Q: What does hybrid DFT (HSE06) give for N on Se's site next to a vacancy of Se in zinc-blende ZnSe (space group F-43m) (in its lowest form at each charge) (remark: not checked against measurements)?
A: The trap level E$_t$ − E$_v$ (+/−) is 1.85 eV, the rate of change with pressure of E$_T$ − E$_V$ for the (+1/-1) level is -135 meV/GPa and the pressure dependence of the (+1/-1) level depth below E$_C$, d(E$_C$ − E$_T$)/dP is 207 meV/GPa.

Q: What does DFT (r2SCAN) give for Ge on Al's site next to a vacancy of O in α-Al2O3 (space group R-3c) (net spin 0 μB at charge +1 and 1 μB at charge 0) (remark: this method missed its lab check)?
A: The trap level E$_t$ − E$_v$ (+/0) is 4.87 eV and the trap depth E$_c$ − E$_t$ (+/0) is 2.28 eV.

Task: estimate the r2SCAN with HSE06 band edges + a polaron self-interaction correction result for $\mathrm{Sr_{Zr}}$ in ordered Hf$_{0.5}$Zr$_{0.5}$O$_2$ (space group P2$_1$) (chemically ordered alloy) (remark: a charge may not be stable; the host's gap may be too narrow; the carriers probably lie mostly on the host's atoms).
Answer: trap level E$_t$ − E$_v$ (−/2−) 1.23 eV and trap depth E$_c$ − E$_t$ (−/2−) 4.48 eV

Q: What does DD-r2SCAN give for $\mathrm{Co_{In}}$ in bixbyite In$_2$O$_3$ (indium site having 6 oxygen neighbours, mean distance 2.18 Å, excess of spin-up over spin-down worth 1 μB at charge +1 and 2 μB at charge 0, charge 0 relaxed to a metastable form) (remark: a lower electronic state was found)?
A: The trap level E$_t$ − E$_v$ (+/0) is 1.43 eV and the trap depth E$_c$ − E$_t$ (+/0) is 2.09 eV.